Calculated properties

| Formula | System | Method | Remark | Result |
|---|---|---|---|---|
| fluorinated (001)-oriented m-HfO2 slab with 7.6 bridge-bonded F atoms per nm² | surface F atom (bonded to Hf; 0.9 Å above the adsorbate-free surface's top heavy atom) beside reacted F2 (split into 2 × F (on Hf)), adsorbed at an areal density of 0.95/nm² | HSE06 ΔSCF on r2SCAN+rVV10 geometries | its lab check passed, but had no case like this; one of several forms of this termination; the surface is metastable, as it has a lower form; other products may be lower | core-level F 1s binding energy (from the vacuum level of the adsorbate-free surface, calibrated to one measured line) 690.35 eV |
| amorphous InGaZnO4 with an amorphous SiO2 overlayer (model #2) | added F atom (bonded to 1 Sn at 2.10 Å, 1 Ga at 2.12 Å and 1 Zn at 2.18 Å; 5.9 Å into the amorphous InGaZnO4 from the interface) at Sn on Ga's site with added F (charge 0; 5.0 Å into the amorphous InGaZnO4 from the interface) in a stack | PBEsol ΔSCF on HSE06 geometries | atoms' shifts narrowly missed their lab check; one small model of the interface | core-level F 1s binding energy (from the valence band maximum of amorphous InGaZnO4, calibrated to one measured line) 683.13 eV |